| crystal | symmetry | method | remark | S-wave velocity of the polycrystalline material [km s⁻¹] | elastic-constant Debye temperature T_D [K] |
|---|---|---|---|---|---|
| monoclinic Mn4Fe8CoNi | C2, no. 5 | MEAM (force field) | - | 2.510 | 369.4 |
| orthorhombic IrNi5PtAg | I2_12_12_1, no. 24 | PET-OMat-S (machine-learned potential) | - | 2.378 | 339.4 |
| CdMg4ZnO6 | Cm | MACE-MPA-0+D3(BJ) (machine-learned potential) | - | 3.037 | 437.6 |
| orthorhombic Ta5MoSi8 | Amm2, no. 38 | MACE-MPA-0 (machine-learned potential) | - | 3.244 | 437.2 |
| monoclinic TaWCo3 | Cc, no. 9 | EAM (force field) | doubtful: it relaxed to a cell whose proportions differ from the given one's by over 8% | 2.411 | 341.5 |
| orthorhombic CuBSTe | I2_12_12_1, no. 24 | PBEsol | - | 2.767 | 357.2 |
| Al4Co4Ni4CuAg3 | Immm | MACE-MPA-0 (machine-learned potential) | - | 2.775 | 395.9 |
| monoclinic La3BiIn4O12 | Pm, no. 6 | SevenNet-0 (machine-learned potential) | - | 2.518 | 345.9 |